DFT results

LiMg3Ag4 (Im-3m, #229), neutral Ag vacancy defect, 32-site supercell by DFT-PBE => average nearest-neighbor outward relaxation at the defect site -0.058 Å, largest displacement of a host atom 0.073 Å
MgCuAl4O8 (F-43m, #216), neutral O vacancy defect (next to 3 Al and 1 Cu), 28-site supercell by DFT-PBEsol => average nearest-neighbor outward relaxation at the defect site 0.145 Å, largest displacement of a host atom 0.188 Å
Al2PAs (P3m1), neutral P-on-Al antisite (next to 3 As and 1 P), 36-atom cell by DFT-PBEsol => average nearest-neighbor outward relaxation at the defect site 0.026 Å, largest displacement of a host atom 0.044 Å
Mg3MnZn2O6 (P3m1), neutral Mg-on-Zn antisite (site 2 of 2), 36-atom cell by DFT-PBEsol (remark: not the ground state) => average nearest-neighbor outward relaxation at the defect site -0.002 Å, largest displacement of a host atom 0.020 Å
In6PAs5 (Cm, #8), neutral In antisite on the As site (site 4 of 5), 36-site supercell by DFT-r2SCAN => average nearest-neighbor outward relaxation at the defect site 0.111 Å, largest displacement of a host atom 0.137 Å
Cu2HfP2 (P-3m1, #164), neutral Hf vacancy defect, 30-site supercell by DFT-r2SCAN => average nearest-neighbor outward relaxation at the defect site -0.018 Å, largest displacement of a host atom 0.051 Å
RuPdSi4 (R-3m), neutral Si vacancy (4-fold site), 24-atom cell by DFT-r2SCAN => average nearest-neighbor outward relaxation at the defect site 0.013 Å, largest displacement of a host atom 0.510 Å
In2Ga3Sb5 (Cm), neutral Sb vacancy (site 1 of 5), 30-atom cell by DFT-r2SCAN => average nearest-neighbor outward relaxation at the defect site -0.238 Å, largest displacement of a host atom 0.681 Å
BCT-zinc(II) oxide, neutral Zn vacancy defect, 32-site supercell by DFT-PBE => average nearest-neighbor outward relaxation at the defect site 0.233 Å, largest displacement of a host atom 0.302 Å
In2Ga2S3Se (P3m1, #156), neutral In vacancy defect (next to 1 Ga and 3 Se), 32-site supercell by PBE+D3(BJ) => average nearest-neighbor outward relaxation at the defect site 0.069 Å, largest displacement of a host atom 1.254 Å
Ga3AlO6 (R3), neutral Ga vacancy (site 2 of 3), 40-atom cell by DFT-PBEsol => average nearest-neighbor outward relaxation at the defect site 0.142 Å, largest displacement of a host atom 0.286 Å
CuHfTiSb3 (Pmm2, #25), neutral Hf antisite on the Ti site, 24-site supercell by DFT-PBEsol => average nearest-neighbor outward relaxation at the defect site 0.053 Å, largest displacement of a host atom 0.067 Å